DFT results

compound; system; theory; remark; result
second transition state in the aqueous cleavage of the Si-O bond of SiF3-OB(OH)3⁻ (a cluster model of borosilicate glass) by water (helped by H3PO4); "3 further explicit waters, etchant at 1 mol/L, associative path; at this point: H transfer"; ωB97M-V/SMD//B3LYP-D4; -; "Wiberg bond index (WBI) for the Si-O bond to the departing group 0.71; partial charge on the central Si from IAO population analysis 2.00 e; IAO-derived partial atomic charge on the O being displaced -0.88 e"
vapor-phase conversion of HfCl4 and SiH3 into HfCl3 and SiH3Cl by an abstraction mechanism; -; PW6B95-D3(BJ)//ωB97X-D3(BJ); "the same calculation in ωB97M-V missed its lab check on transition metals' reaction enthalpies; strong spin-orbit coupling is left out"; H(products) − H(reactants) at 298 K 44.1 kJ mol⁻¹
the gas-phase dissociative electron attachment e⁻ + BOCl2 → BOCl⁻ + Cl; -; B2GP-PLYP-D3(BJ)//ωB97X-D3(BJ); not checked against measurements; thermochemical reaction threshold ΔE(0 K) 0.83 eV
A-La2O3; diffusion of lanthanum-site tin via lanthanum vacancies, path: the lowest for long-range travel within one plane, charge -2; HSE06; "a rival form or path lies close; depends on the cell's size; not checked against measurements"; "volume of migration, defined as +∂Em/∂p 15.9 Å^3; ∂Em/∂ε_biax in the (001) plane, tensile strain positive -83 meV/%; smallest signed change in migration barrier per unit tensile strain over all orientations, uniaxial stress along [100] -80 meV/%; largest (most positive) strain coefficient of the migration energy among orientations, under uniaxial tension along [100] 105 meV/%"
amorphous Ga-Zn oxide (Ga:Zn = 1:1); Zn atom (bonded to 4 O at 1.92 to 2.02 Å), defect-free, quenched sample 1; HSE06 on r2SCAN geometries; "such values missed their lab check; a learned potential made the glass"; ⁶⁷Zn quadrupolar coupling constant C_Q 11.2 MHz
HCl adsorbate on a clean InP(110) substrate; coverage 0.68 × 10¹⁴ cm⁻², molecular state; RPBE-D3//r2SCAN+rVV10; "the same calculation in r2SCAN+rVV10 missed its lab check; at best metastable, as a reacted form is lower in r2SCAN+rVV10"; E_slab+ads − E_slab − E_ads,free -0.23 eV
methylated silica glass (SiCOH) with equal numbers of methyl groups and Si atoms (simulation cell Si22C22O33H66); reaction Si-O + H2O → Si-OH + H-O of one molecule with one Si-O bond, scissile bond of 1.62 Å chosen to give a low-energy transition structure, attacked Si center bearing 3 O and 1 C, departing O 2-fold coordinated by Si with a bond angle of 152°; r2SCAN on r2SCAN+rVV10 geometries; "not checked against measurements; the glass is a bond-switching model"; pre-reactive complex energy relative to the separated reactants (free molecule and empty glass) -0.10 eV
InGaZnO4 (amorphous, low density, 5.24 g/cm³); "In atom (bonded to 5 O; 3.01 Å from the defect) at interstitial H (charge +1; as a hydroxyl; nearest metals Ga at 2.5 Å, Zn at 2.7 Å, In at 2.9 Å, Ga at 3.0 Å and In at 3.0 Å)"; r²SCAN; "not checked against measurements; a learned potential made the glass; without the cell's charged background, about 0.2 eV higher per unit of positive charge; with the core hole its sign may differ"; "initial-state contribution to the In 1s binding energy shift from the average over In atoms in the defect-free film 0.10 eV; ΔEB(In 1s, initial state) with respect to the same site in the defect-free cell 0.13 eV"